DFT results

compound  case  theory  surface-normal KE of OH at 6.45 fs [eV]  surface-normal KE of OH at 13.8 fs [eV]  surface-normal KE of OH at 22.34 fs [eV]  surface-normal KE of OH at 31.34 fs [eV]  surface-normal KE of OH at 41.84 fs [eV]  surface-normal KE of OH at 53.84 fs [eV]
hydroxylated monoclinic HfO2(-111), with 2.3 terminal OH and 2.3 bridging OH per nm²  recoil ejection of OH from the surface, kick along the outward normal to the group OH as a whole, which has 1 O-Hf bond to the surface and whose O lies 0.57 Å below the highest atom, 1.31 nm² cell at 0 K, one trajectory after a recoil of 6.542 eV  r2SCAN molecular dynamics  5.37  3.87  2.79  2.13  1.65  1.37